First-principles data

Crystal, Symmetry, Functional, Result
CoFeAm2O6, "P21/c, monoclinic", r²SCAN+U, first-neighbor distance r(Co–O) 1.93 Å; first-neighbor distance r(Fe–O) 1.99 Å; first-neighbor distance r(Am–O) 2.34 Å
Sr2CuTe2F2, "P-4m2, tetragonal", r²SCAN, strontium 4d density of states at the Fermi energy per eV per strontium atom 0.098; copper 3d density of states at the Fermi energy per eV per copper atom 0.50; tellurium 5s density of states at the Fermi energy per eV per tellurium atom 0.019; tellurium 5p density of states at the Fermi energy per eV per tellurium atom 0.83; fluorine 2p density of states at the Fermi energy per eV per fluorine atom 0.013